Simulation summary

With r2SCAN+rVV10, we obtain for the band of the O-H stretch of OH bonded to Al (one mode per cell) at the reacting site after the step Al-O-H* + Hf(NMe2)4 → Al-O-Hf(NMe2)3* + HNMe2 (earlier: AlMe3 monomer binds at O-H and loses Me as CH4, then H2O replaces the grafted group's Me with OH, releasing CH4 (twice)) on α-cristobalite SiO2(101) with 4.9 single silanols per nm² (1.6 nm² cell) (remark: the product may have lower forms) a mean length of the stretching bonds of 0.957 Å and a Cartesian force constant between the bond's two atoms (along the bond) of 51.8 eV/Å².
With r2SCAN+rVV10, we obtain for the band of the symmetric C-H stretch of CH2 bonded to C and Ir (one mode per cell) at the reacting site after the step Ru(EtCp)2 → C14H17Ru* + H* (Ru(EtCp)2 dissociates at a C-H bond of an ethyl's CH3) on clean Ir(111) (1.0 nm² supercell) (remark: the product may have lower forms) a mean length of the stretching bonds of 1.096 Å and a Cartesian force constant between the bond's two atoms (along the bond) of 28.9 eV/Å².
With PBEsol, we obtain for the band of the O-H stretch of OH bonded to two Al (2 modes per cell) at the reacting site before the step O-H* + (O)2HfCl2* → (O)3HfCl* + HCl (earlier: HfCl4 binds at O-H and loses Cl as HCl, then the grafted group loses Cl as HCl to another O-H) on hydroxylated α-Al2O3(0001), with 15.3 bridging OH per nm² (1.4 nm² cell) a mean length of the stretching bonds of 0.974 Å.
With rev-vdW-DF2, we obtain for the band of the symmetric Mo-F stretch of F bonded to three Mo (one mode per cell) at the reacting site before the step F* + SiF3* → SiF4 (earlier: SiF4 dissociates at its bond to F) on bare Mo(110) (1.1 nm² cell) a mean length of the stretching bonds of 2.195 Å.
Calculations on the band of the O-H stretch of OH bonded to Ga (one mode per cell) at the reacting site before the step O-H* + TiCl4 → O-TiCl3* + HCl on InGaZnO4 (amorphous, surface OH: 6.9 nm⁻²) (1.2 nm² supercell) with r2SCAN+rVV10 (remark: one small patch, and a learned potential made the glass) yield a mean length of the stretching bonds of 0.961 Å and a Cartesian force constant between the bond's two atoms (along the bond) of 50.2 eV/Å².
Calculations on the band of the Hf-O stretch of OH bonded to two Hf (the lower in wavenumber of 2 such; one mode per cell) at the reacting site after the step O-H* + HfCl4 → O-HfCl3* + HCl on hydroxylated m-HfO2(-111) with 2.3 terminal and 2.3 bridging OH groups per nm² (1.3 nm² supercell) with rev-vdW-DF2 (remark: the product may have lower forms) yield a mean length of the stretching bonds of 2.159 Å.
Calculations on the band of the antisymmetric Si-Cl stretch of Cl bonded to Si (2 modes per cell) at the reacting site after the step SiHCl3(g) → SiCl3* + H* (at the two atoms of one dimer (bare Si and bare Ge)) on (2×1) reconstruction of clean Si(001) (2.4 nm² supercell) with rev-vdW-DF2 (remark: the product may have lower forms) yield a mean length of the stretching bonds of 2.066 Å.